Computed values

With DFT-r2SCAN, we obtain for C_Si substitutional impurity at the Ti₅Si₃(0001)∥Si(111) interface (1.95×10¹⁴ cm⁻²) (remark: another sort of site lies lower; the contact is strongly strained; a lone dopant may differ; an idealized interface; this method failed its lab check) an energy relative to the main interface site (in place of Si, in the interior of Si) of 2.72 eV, an energy relative to the main interface site (in place of Si, in the sixth atomic layer of Si) of 2.60 eV, an energy relative to the main interface site (in place of Si, in the third atomic layer of Si) of 2.47 eV, an energy relative to the main interface site (in place of Si, in the first atomic layer of Si) of 2.01 eV, an energy relative to the main interface site (in place of Si, in the second atomic layer of Ti5Si3) of 0.00 eV and an energy relative to the main interface site (as an interstitial, in the interface) of -0.84 eV. With DFT-r2SCAN, we obtain for substitutional Sc on the Al or Ga site at the AlN/GaN(0001) heterointerface (2.85×10¹⁴ cm⁻²) an energy relative to the main interface site (in place of Ga, in the interior of GaN) of 0.09 eV, an energy relative to the main interface site (in place of Ga, in the fifth atomic layer of GaN) of 0.09 eV, an energy relative to the main interface site (in place of Ga, in the third atomic layer of GaN) of 0.08 eV, an energy relative to the main interface site (in place of Ga, in the first atomic layer of GaN) of 0.10 eV, an energy relative to the main interface site (in place of Al, in the second atomic layer of AlN) of 0.00 eV and an energy relative to the main interface site (in place of Al, in the interior of AlN) of -0.05 eV. Calculations on As_Si substitutional impurity at the MoSi₂(001)∥Si(110) interface (1.59×10¹⁴ cm⁻²) with DFT-r2SCAN (remark: a nearly equal site gives another shift; the contact is strongly strained; an idealized interface; this method failed its lab check) yield an energy relative to the main interface site (in place of Si, in the interior of Si) of 0.70 eV, an energy relative to the main interface site (in place of Si, in the fifth atomic layer of Si) of 0.53 eV, an energy relative to the main interface site (in place of Si, in the second atomic layer of Si) of 0.00 eV, an energy relative to the main interface site (in place of Si, in the first atomic layer of Si) of 0.04 eV, an energy relative to the main interface site (in place of Si, in the first atomic layer of MoSi2) of 0.21 eV and an energy relative to the main interface site (in place of Si, in the interior of MoSi2) of 0.97 eV. With DFT-HSE06, we obtain for Na as an interstitial at the interface of Ge on Si(001) (1.69×10¹⁴ per cm²) an energy relative to the main interface site (as an interstitial, in the interior of Si) of 0.28 eV, an energy relative to the main interface site (as an interstitial, in the interface) of 0.00 eV and an energy relative to the main interface site (as an interstitial, in the interior of Ge) of 0.07 eV. Calculations on substitutional Sb on the As site at the AlAs/GaAs(001) interface (1.56×10¹⁴ cm⁻²) with DFT-r2SCAN yield an energy relative to the main interface site (in place of As, in the interior of GaAs) of 0.00 eV, an energy relative to the main interface site (in place of As, in the seventh atomic layer of GaAs) of 0.00 eV, an energy relative to the main interface site (in place of As, in the third atomic layer of GaAs) of 0.00 eV, an energy relative to the main interface site (in place of As, in the first atomic layer of GaAs) of 0.16 eV, an energy relative to the main interface site (in place of As, in the second atomic layer of AlAs) of 0.31 eV and an energy relative to the main interface site (in place of As, in the interior of AlAs) of 0.31 eV. With DFT-r2SCAN, we obtain for P_Si substitutional impurity at the TiSi(101)∥Si(001) interface (1.69×10¹⁴ cm⁻²) (remark: an idealized interface; this method failed its lab check) an energy relative to the main interface site (in place of Si, in the second atomic layer of TiSi) of 0.00 eV and an energy relative to the main interface site (in place of Si, in the interior of TiSi) of -0.02 eV. With DFT-HSE06, we obtain for Al-for-Ga/In substitution at the TiN(001)/In₀.₅Ga₀.₅As(001) heterointerface (1.44×10¹⁴ cm⁻²) (remark: an idealized interface; the same calculation in r2SCAN failed its lab check on Si and Ge) an energy relative to the main interface site (in place of Ga, in the interior of In0.5Ga0.5As) of 0.09 eV, an energy relative to the main interface site (in place of In, in the fourth atomic layer of In0.5Ga0.5As) of 0.00 eV and an energy relative to the main interface site (in place of Ga, in the fourth atomic layer of In0.5Ga0.5As) of 0.10 eV. Calculations on interfacial W occupying the Ni site in the NiSi₀.₅Ge₀.₅(101̄)/Si₀.₅Ge₀.₅(111) junction (1.88×10¹⁴ cm⁻²) with DFT-r2SCAN (remark: a nearly equal site gives another shift; an idealized interface; this method failed its lab check) yield an energy relative to the main interface site (in place of Ge, in the interior of Si0.5Ge0.5) of 3.10 eV, an energy relative to the main interface site (in place of Si, in the interior of Si0.5Ge0.5) of 3.05 eV, an energy relative to the main interface site (in place of Ni, in the second atomic layer of NiSi0.5Ge0.5) of 0.00 eV and an energy relative to the main interface site (in place of Ni, in the interior of NiSi0.5Ge0.5) of 0.74 eV. With DFT-r2SCAN, we obtain for In replacing Si at the interface between Si(001) and SiO₂, model with interface roughness (1.69×10¹⁴ cm⁻²) (remark: energies inside the insulator are largely the cost of charging the slab; an idealized interface; this method failed its lab check) an energy relative to the main interface site (as an interstitial, in the interior of SiO2) of 1.05 eV. Calculations on interstitial bromine at the interface of GaAs grown on (001)-oriented germanium (1.55×10¹⁴ cm⁻²) with DFT-r2SCAN (remark: another sort of site lies lower) yield an energy relative to the main interface site (as an interstitial, in the interior of Ge) of 0.07 eV and an energy relative to the main interface site (as an interstitial, in the interface) of 0.00 eV. With DFT-r2SCAN, we obtain for the Si₀.₅Ge₀.₅/Si(110) heterojunction with Zn on an interfacial Ge or Si site (1.19×10¹⁴ cm⁻²) (remark: the alloy is an ordered stand-in) an energy relative to the main interface site (in place of Si, in the second atomic layer of Si0.5Ge0.5) of 0.00 eV, an energy relative to the main interface site (in place of Ge, in the second atomic layer of Si0.5Ge0.5) of 0.04 eV, an energy relative to the main interface site (in place of Ge, in the interior of Si0.5Ge0.5) of -0.02 eV and an energy relative to the main interface site (in place of Si, in the interior of Si0.5Ge0.5) of -0.04 eV. Calculations on Sb_Si substitutional defect at the interface between Al(001) and Si(001) (1.69×10¹⁴ cm⁻²) with DFT-r2SCAN (remark: the contact is strongly strained; a lone dopant may differ; an idealized interface; this method failed its lab check) yield an energy relative to the main interface site (in place of Si, in the interior of Si) of 1.27 eV, an energy relative to the main interface site (in place of Si, in the sixth atomic layer of Si) of 1.03 eV, an energy relative to the main interface site (in place of Si, in the third atomic layer of Si) of 0.65 eV, an energy relative to the main interface site (in place of Si, in the second atomic layer of Si) of 0.47 eV, an energy relative to the main interface site (in place of Si, in the first atomic layer of Si) of 0.00 eV and an energy relative to the main interface site (in place of Al, in the first atomic layer of Al) of 0.14 eV.